Simulation summary

Compound  Case  Method  Remark  Estimated asymptotic outward kinetic energy of Mo for an initial recoil energy of 7.981 eV [eV]  Estimated asymptotic outward kinetic energy of Mo for an initial recoil energy of 10.63 eV [eV]
H/Mo(110) at a coverage of 1.2 atoms/nm²  recoil ejection of Mo from the surface, outward normal kick, Mo site with 10 Mo-Mo and 1 Mo-H bonds to the surface, 1.11 Å down from the uppermost atom, 0.84 nm² surface cell at 0 K  r²SCAN molecular dynamics  not checked against measurements  0.32  3.01